Simulation summary

CO on clean TiC(100), molecular adsorption, coverage 0.82 nm⁻²; RPBE (remark: the same calculation in r2SCAN+rVV10 missed its lab check); adsorption energy, negative when adsorption is favourable -1.18 eV
HfCp(NMe2)3 adsorbed on amorphous HfO2 with 6.7 F per nm², molecular adsorption, coverage 0.84 nm⁻²; HSE06-D3//r2SCAN+rVV10 (remark: not checked against measurements; one small patch, and a learned potential made the glass; the surface is metastable, as it has a lower form); adsorption energy, negative when adsorption is favourable -2.44 eV